Calculated properties

MACE-MPA-0 (machine-learned potential) run on Mg3ZnSe3Te in Cm, monoclinic finished: isotropic aggregate VS = 2.153 km s⁻¹, θD from the mean sound velocity = 236.6 K
HSE06 run on Zr2Pt in Immm finished: isotropic aggregate VS = 2.445 km s⁻¹, θD from the mean sound velocity = 301.0 K
PBEsol run on CoPdCu2N in P4/mmm, tetragonal finished: isotropic aggregate VS = 2.864 km s⁻¹, θD from the mean sound velocity = 430.8 K
PET-OMat-S (machine-learned potential) run on Ti3MoWAl in I4/mmm, tetragonal finished: isotropic aggregate VS = 1.958 km s⁻¹, θD from the mean sound velocity = 261.0 K
HSE06 run on Ga5N3O3 in Pmm2, orthorhombic finished: isotropic aggregate VS = 3.191 km s⁻¹, θD from the mean sound velocity = 458.8 K
PBEsol run on Mg2Sb2O7 in C2/m, monoclinic finished: isotropic aggregate VS = 2.883 km s⁻¹, θD from the mean sound velocity = 401.3 K
PBEsol run on RbKAuAs in Ama2 finished: isotropic aggregate VS = 1.308 km s⁻¹, θD from the mean sound velocity = 139.6 K
SevenNet-0 (machine-learned potential) run on Sr4CdAg3In4 in Pm, monoclinic finished: isotropic aggregate VS = 1.433 km s⁻¹, θD from the mean sound velocity = 156.5 K